DFT results

Task: estimate the r2SCAN+rVV10 result for Y6RhTe5 [C2/m].
Answer: tellurium 5p occupation number per atom 4.6 and mean energy of the filled tellurium 5p states measured from the Fermi level -4.00 eV

Q: What does r²SCAN give for tetragonal LaMg₆In₂ intermetallic [No. 123]?
A: The indium 5p occupation number per atom is 3.0 and the mean energy of the filled indium 5p states measured from the Fermi level is -2.08 eV.

Task: estimate the r2SCAN+rVV10 result for La3BiO [Pm-3m].
Answer: lanthanum 5d occupation number per atom 2.1, mean energy of the filled lanthanum 5d states measured from the Fermi level -2.02 eV, lanthanum 4f occupation number per atom 0.2, mean energy of the filled lanthanum 4f states measured from the Fermi level -1.94 eV, bismuth 6s occupation number per atom 1.6 and mean energy of the filled bismuth 6s states measured from the Fermi level -11.28 eV

Q: What does r²SCAN give for orthorhombic NiIn₃ intermetallic [No. 62]?
A: The nickel 3d occupation number per atom is 8.9, the mean energy of the filled nickel 3d states measured from the Fermi level is -1.98 eV, the indium 5s occupation number per atom is 1.1, the mean energy of the filled indium 5s states measured from the Fermi level is -5.50 eV, the indium 5p occupation number per atom is 2.0 and the mean energy of the filled indium 5p states measured from the Fermi level is -3.84 eV.

Task: estimate the r2SCAN+rVV10 result for monoclinic NiGeSe₃ [No. 12].
Answer: nickel 3d occupation number per atom 8.8, mean energy of the filled nickel 3d states measured from the valence band edge -1.33 eV, germanium 4s occupation number per atom 1.3, mean energy of the filled germanium 4s states measured from the valence band edge -9.91 eV, germanium 4p occupation number per atom 2.3 and selenium 4p occupation number per atom 4.4

Task: estimate the r²SCAN result for hexagonal Y₂Pt₃Al intermetallic [No. 194].
Answer: yttrium 4d occupation number per atom 2.1, mean energy of the filled yttrium 4d states measured from the Fermi level -2.97 eV, platinum 5d occupation number per atom 8.9, mean energy of the filled platinum 5d states measured from the Fermi level -3.92 eV, aluminum 3p occupation number per atom 2.4 and mean energy of the filled aluminum 3p states measured from the Fermi level -3.48 eV

Q: What does r²SCAN give for tetragonal CaCu₂GaAl intermetallic [No. 129]?
A: The aluminum 3p occupation number per atom is 2.8 and the mean energy of the filled aluminum 3p states measured from the Fermi level is -2.44 eV.

Q: What does r2SCAN+rVV10 give for Ba8Bi3AsBr4 [R-3m]?
A: The barium 5p occupation number per atom is 6.0, the mean energy of the filled barium 5p states measured from the valence band edge is -13.48 eV, the bismuth 6s occupation number per atom is 1.8, the mean energy of the filled bismuth 6s states measured from the valence band edge is -9.07 eV, the bismuth 6p occupation number per atom is 5.0 and the mean energy of the filled bismuth 6p states measured from the valence band edge is -0.56 eV.

Task: estimate the r²SCAN result for triclinic La₂Y₃Mg intermetallic [No. 2].
Answer: lanthanum 5d occupation number per atom 2.7, mean energy of the filled lanthanum 5d states measured from the Fermi level -0.98 eV, lanthanum 4f occupation number per atom 0.1, mean energy of the filled lanthanum 4f states measured from the Fermi level -0.56 eV, yttrium 4d occupation number per atom 2.0 and mean energy of the filled yttrium 4d states measured from the Fermi level -0.87 eV

Task: estimate the r2SCAN+rVV10 result for monoclinic TaWTeSe₃ [No. 6].
Answer: tantalum 5d occupation number per atom 4.0, tungsten 5d occupation number per atom 5.0, mean energy of the filled tungsten 5d states measured from the valence band edge -2.58 eV, tellurium 5s occupation number per atom 1.8, mean energy of the filled tellurium 5s states measured from the valence band edge -11.05 eV and tellurium 5p occupation number per atom 4.1

Task: estimate the r²SCAN result for tetragonal RhGeO₄ [No. 109].
Answer: oxygen 2p occupation number per atom 4.9 and mean energy of the filled oxygen 2p states measured from the Fermi level -4.08 eV

Q: What does r²SCAN give for tetragonal Ba₂Rh₃PdSn₄ intermetallic [No. 115]?
A: The tin 5s occupation number per atom is 1.5, the mean energy of the filled tin 5s states measured from the Fermi level is -7.54 eV, the tin 5p occupation number per atom is 2.8 and the mean energy of the filled tin 5p states measured from the Fermi level is -2.76 eV.